First-principles data

rVV10 gives a sheet of RhTeBr [C2/m] (1 layer) a formation energy from the elements of -0.4 eV per atom.
DFT-r2SCAN predicts that the magnesium tantalum oxide Mg2Ta2O7 [P-1, no. 2] has a formation energy from the elements of -3.1 eV per atom.